crystal	space group	case	functional	remark	result
rhombohedral boron carbide	-	conduction electrons	r²SCAN with spin–orbit coupling	-	S (300 K, doping 1e+18 cm⁻³) -666 μV/K; S (300 K, doping 1e+19 cm⁻³) -468 μV/K; S (300 K, doping 1e+20 cm⁻³) -274 μV/K; S (300 K, doping 1e+21 cm⁻³) -108 μV/K
ClNdTe	P4/nmm, No. 129	valence-band holes	r²SCAN with spin–orbit coupling	The undoped crystal's own electrons and holes change the coefficient by 10 μV/K or more up to 10¹⁸ per cm³ at 600 K and up to 10¹⁹ at 900 K, and the second set's often at heavier doping and lower temperature too. Those values hang on the gap, and on giving electrons and holes the same relaxation time. r2SCAN usually makes a gap too narrow. In the DFT code and without spin-orbit coupling, HSE06 gives these bands a gap of 1.00 eV	S (300 K, doping 1e+18 cm⁻³) 398 μV/K; S (300 K, doping 1e+19 cm⁻³) 210 μV/K; S (300 K, doping 1e+20 cm⁻³) 81 μV/K; S (300 K, doping 1e+21 cm⁻³) 21 μV/K
GeS3Sn	P21/c, No. 14	valence-band holes	r²SCAN with spin–orbit coupling	-	S (300 K, doping 1e+18 cm⁻³) 471 μV/K; S (300 K, doping 1e+19 cm⁻³) 276 μV/K; S (300 K, doping 1e+20 cm⁻³) 108 μV/K; S (300 K, doping 1e+21 cm⁻³) 44 μV/K
AsInSe3	Cmc21, No. 36	conduction electrons	HSE06 with spin–orbit coupling	-	S (300 K, doping 1e+18 cm⁻³) -330 μV/K; S (300 K, doping 1e+19 cm⁻³) -163 μV/K; S (300 K, doping 1e+20 cm⁻³) -85 μV/K; S (300 K, doping 1e+21 cm⁻³) -41 μV/K
O7Si2SrZr	P21/c, No. 14	valence-band holes	HSE06 with spin–orbit coupling	The holes are so heavy that they may hop rather than move in bands, which the calculation assumes	S (300 K, doping 1e+18 cm⁻³) 678 μV/K; S (300 K, doping 1e+19 cm⁻³) 479 μV/K; S (300 K, doping 1e+20 cm⁻³) 282 μV/K; S (300 K, doping 1e+21 cm⁻³) 91 μV/K
elpasolite AlF6NaRb2	Fm-3m, No. 225	valence-band holes	HSE06 with spin–orbit coupling	The holes are so heavy that they may hop rather than move in bands, which the calculation assumes	S (300 K, doping 1e+18 cm⁻³) 837 μV/K; S (300 K, doping 1e+19 cm⁻³) 638 μV/K; S (300 K, doping 1e+20 cm⁻³) 440 μV/K; S (300 K, doping 1e+21 cm⁻³) 243 μV/K
51R-silicon carbide	-	conduction electrons	r²SCAN with spin–orbit coupling	-	S (300 K, doping 1e+18 cm⁻³) -460 μV/K; S (300 K, doping 1e+19 cm⁻³) -262 μV/K; S (300 K, doping 1e+20 cm⁻³) -76 μV/K; S (300 K, doping 1e+21 cm⁻³) -40 μV/K
Ca2Sb2O7	Fd-3m	electrons	r²SCAN with spin–orbit coupling	The undoped crystal's own electrons and holes change the coefficient by 10 μV/K or more up to 10¹⁸ per cm³ at 600 K and up to 10¹⁹ at 900 K, and the second set's often at heavier doping and lower temperature too. Those values hang on the gap, and on giving electrons and holes the same relaxation time. r2SCAN usually makes a gap too narrow. HSE06 gives these bands a gap of 1.44 eV	S (300 K, doping 1e+18 cm⁻³) -336 μV/K; S (300 K, doping 1e+19 cm⁻³) -154 μV/K; S (300 K, doping 1e+20 cm⁻³) -43 μV/K